First-principles data

Al4TeSeS2, neutral v_S defect (site 2 of 2) in a sheet, 32-atom supercell, referenced to the pure elements; PBEsol; defect formation enthalpy ΔHf: 2.98 eV
tetragonal KNaMg2As2 (P4mm, #99), neutral v_Mg defect, 24-atom supercell, referenced to the pure elements; PBEsol; defect formation enthalpy ΔHf: 3.06 eV
rhombohedral BaPbF6 (R-3m, #166), neutral Pb_i defect, biaxially strained by +1.6% in the (0001) plane, supercell of 24 atoms, pure-element chemical potentials; PBE; defect formation enthalpy ΔHf: -2.02 eV
beta-K2CO3, neutral v_O defect (site 2 of 2), 36-atom supercell, referenced to the pure elements; r2SCAN+D4 (remark: doubtful: it includes the strain energy of another functional's geometry); defect formation enthalpy ΔHf: 4.91 eV
fluorite-type Al2Cu (Fm-3m, #225), neutral v_Al defect, 48-atom supercell, Cu-rich conditions; r2SCAN; defect formation enthalpy ΔHf: 2.05 eV
trigonal In3PAs2 (P3m1, #156), neutral v_In defect (next to 3 As and 1 P), 24-atom supercell, referenced to the pure elements; SevenNet-l3i5 (machine-learned potential); defect formation enthalpy ΔHf: 2.13 eV
monoclinic GaAl6 (C2/m, #12), neutral v_Ga defect, 35-atom supercell, Al-rich conditions; MACE-MPA-0 (machine-learned potential); defect formation enthalpy ΔHf: 0.52 eV
rhombohedral HfZrCN (R3m, #160), neutral H_i defect, 28-atom supercell, referenced to the pure elements; PBEsol (remark: doubtful: it includes the strain energy of another functional's geometry); defect formation enthalpy ΔHf: 1.22 eV
delta-Pd2Al3 (P-3m1, #164), neutral O_i defect, 30-atom supercell, Pd-rich conditions; LDA (remark: doubtful: it includes the strain energy of another functional's geometry); defect formation enthalpy ΔHf: -2.53 eV
chalcopyrite MgSiAs2 (I-42d, #122), neutral Mg_Si defect, 32-atom supercell, referenced to the pure elements; MACE-MPA-0 (machine-learned potential); defect formation enthalpy ΔHf: 0.49 eV
monoclinic TaNb3PN3 (Pm, #6), neutral P_N defect (site 1 of 3), 32-atom supercell, referenced to the pure elements; r2SCAN; defect formation enthalpy ΔHf: 1.20 eV
marcasite-type FeSe2, neutral Cu_i defect, 24-atom supercell, Fe-rich conditions; PET-OMat-S (machine-learned potential); defect formation enthalpy ΔHf: 2.02 eV
wurtzite AlN (P63mc, #186), neutral H_i defect, 48-atom supercell, N-rich conditions; PBE (remark: doubtful: it includes the strain energy of another functional's geometry); defect formation enthalpy ΔHf: 2.76 eV
trigonal Pt2Ga3 (P-3m1, #164), neutral v_Ga defect (6-fold site), 30-atom supercell, Pt-rich conditions; PBEsol (remark: doubtful); defect formation enthalpy ΔHf: 0.37 eV
trigonal Cd2SnSe3 (P-3m1, #164), neutral v_Cd defect, 24-atom supercell, referenced to the pure elements; PET-OMat-S (machine-learned potential); defect formation enthalpy ΔHf: 0.99 eV
α-quartz SiO2, neutral Li_i defect, 27-atom supercell, O-rich conditions; MACE-MPA-0 (machine-learned potential); defect formation enthalpy ΔHf: -0.75 eV